Calculated properties

ωB97M-V without VV10//ωB97X-D3(BJ) gives gaseous MoO(OH) (name: hydroxooxomolybdenum) (remark: not checked against measurements) a mean static electronic polarizability of 8.01 Å³. ωB97M-V without VV10//ωB97X-D3(BJ) gives gaseous RuCpMe(CO)2 (name: dicarbonyl(cyclopentadienyl)(methyl)ruthenium) (remark: not checked against measurements) a mean static electronic polarizability of 19.0 Å³. ωB97M-V without VV10//ωB97X-D3(BJ) predicts that gaseous HfCl4(CO) (name: carbonyltetrachlorohafnium) (remark: not checked against measurements) has a mean static electronic polarizability of 16.0 Å³. ωB97M-V without VV10//ωB97X-D3(BJ) predicts that gaseous SbCl2(OMe) (name: dichloro(methoxo)antimony) (remark: not checked against measurements) has a mean static electronic polarizability of 12.5 Å³. ωB97M-V without VV10//ωB97X-D3(BJ) gives gaseous ZrF4(NCMe) (name: (acetonitrile)tetrafluorozirconium) (remark: not checked against measurements) a mean static electronic polarizability of 9.76 Å³. ωB97M-V without VV10//ωB97X-D3(BJ) gives gaseous MoEtCl4 (name: tetrachloro(ethyl)molybdenum) (remark: not checked against measurements) a mean static electronic polarizability of 19.6 Å³. ωB97M-V without VV10//ωB97X-D3(BJ) gives gaseous BCl2(SMe) (name: dichloro(methanethiolato)borane) (remark: not checked against measurements) a mean static electronic polarizability of 11.3 Å³. ωB97M-V without VV10//ωB97X-D3(BJ) gives gaseous Sc(SH)2 (name: bis(sulfanyl)scandium) (remark: not checked against measurements) a mean static electronic polarizability of 14.5 Å³. ωB97M-V without VV10//ωB97X-D3(BJ) predicts that gaseous Y(SH)3 (name: tris(sulfanyl)yttrium) (remark: not checked against measurements) has a mean static electronic polarizability of 16.3 Å³. ωB97M-V without VV10//ωB97X-D3(BJ) predicts that gaseous SnMe3(NHtBu) (name: (tert-butylamido)trimethyltin) (remark: not checked against measurements) has a mean static electronic polarizability of 20.3 Å³. ωB97M-V without VV10//ωB97X-D3(BJ) gives gaseous Ru(allyl)Cl(CO) (name: (allyl)(carbonyl)chlororuthenium) (remark: not checked against measurements) a mean static electronic polarizability of 14.9 Å³. ωB97M-V without VV10//ωB97X-D3(BJ) predicts that gaseous ZrCl2(OiPr) (name: dichloro(isopropoxo)zirconium) (remark: not checked against measurements) has a mean static electronic polarizability of 17.4 Å³. ωB97M-V without VV10//ωB97X-D3(BJ) gives gaseous WOBr2 (name: dibromooxotungsten) (remark: not checked against measurements; a ground state's spin is unsure) a mean static electronic polarizability of 12.8 Å³. ωB97M-V without VV10//ωB97X-D3(BJ) gives gaseous PO2Cl (name: chlorodioxophosphorus) (remark: not checked against measurements) a mean static electronic polarizability of 6.05 Å³. ωB97M-V without VV10//ωB97X-D3(BJ) gives gaseous IrCp(PF3) (name: (cyclopentadienyl)(trifluorophosphine)iridium) (remark: not checked against measurements; a ground state's spin is unsure) a mean static electronic polarizability of 17.2 Å³. ωB97M-V without VV10//ωB97X-D3(BJ) gives gaseous MgCl(NHMe) (name: chloro(methylamido)magnesium) (remark: not checked against measurements) a mean static electronic polarizability of 8.82 Å³. ωB97M-V without VV10//ωB97X-D3(BJ) gives gaseous BiPh3 (name: triphenylbismuth) (remark: not checked against measurements) a mean static electronic polarizability of 38.5 Å³. ωB97M-V without VV10//ωB97X-D3(BJ) gives gaseous La(OH)3 (name: trihydroxolanthanum) (remark: not checked against measurements) a mean static electronic polarizability of 8.17 Å³. ωB97M-V without VV10//ωB97X-D3(BJ) predicts that gaseous ReO (name: rhenium monoxide) (remark: not checked against measurements; a ground state's spin is unsure; lacks the spin-orbit correction) has a mean static electronic polarizability of 8.49 Å³. ωB97M-V without VV10//ωB97X-D3(BJ) gives gaseous Ir(thd) (name: (2,2,6,6-tetramethyl-3,5-heptanedionato)iridium) (remark: not checked against measurements) a mean static electronic polarizability of 28.3 Å³. ωB97M-V without VV10//ωB97X-D3(BJ) predicts that gaseous W(CO)2(NH3) (name: amminedicarbonyltungsten) (remark: not checked against measurements) has a mean static electronic polarizability of 15.9 Å³. ωB97M-V without VV10//ωB97X-D3(BJ) predicts that gaseous AlMe2(vinyl) (name: dimethyl(vinyl)aluminium) (remark: not checked against measurements) has a mean static electronic polarizability of 11.6 Å³. ωB97M-V without VV10//ωB97X-D3(BJ) predicts that gaseous ZrCl3(OSiH3) (name: trichloro(siloxo)zirconium) (remark: not checked against measurements) has a mean static electronic polarizability of 16.7 Å³. ωB97M-V without VV10//ωB97X-D3(BJ) predicts that gaseous Zn(NEt2) (name: (diethylamido)zinc) (remark: not checked against measurements) has a mean static electronic polarizability of 14.3 Å³. ωB97M-V without VV10//ωB97X-D3(BJ) gives gaseous Ru(CO)4(NCMe) (name: (acetonitrile)tetracarbonylruthenium) (remark: not checked against measurements) a mean static electronic polarizability of 19.9 Å³. ωB97M-V without VV10//ωB97X-D3(BJ) predicts that gaseous ZrCl4(CO) (name: carbonyltetrachlorozirconium) (remark: not checked against measurements) has a mean static electronic polarizability of 16.4 Å³. ωB97M-V without VV10//ωB97X-D3(BJ) predicts that gaseous SnCl(NMe2)2 (name: chlorobis(dimethylamido)tin) (remark: not checked against measurements) has a mean static electronic polarizability of 22.1 Å³. ωB97M-V without VV10//ωB97X-D3(BJ) gives gaseous Ta(GeH3)Cl4 (name: tetrachloro(germyl)tantalum) (remark: not checked against measurements) a mean static electronic polarizability of 20.3 Å³. ωB97M-V without VV10//ωB97X-D3(BJ) gives gaseous IrH2Cl (name: chlorodihydridoiridium) (remark: not checked against measurements) a mean static electronic polarizability of 8.02 Å³. ωB97M-V without VV10//ωB97X-D3(BJ) gives gaseous MoO2HCl (name: chlorohydridodioxomolybdenum) (remark: not checked against measurements) a mean static electronic polarizability of 8.71 Å³. ωB97M-V without VV10//ωB97X-D3(BJ) gives gaseous SiCpMe3 (name: (cyclopentadienyl)trimethylsilane) (remark: not checked against measurements) a mean static electronic polarizability of 17.7 Å³. ωB97M-V without VV10//ωB97X-D3(BJ) gives gaseous HfCl(NH2)2 (name: diamidochlorohafnium) (remark: not checked against measurements) a mean static electronic polarizability of 12.3 Å³.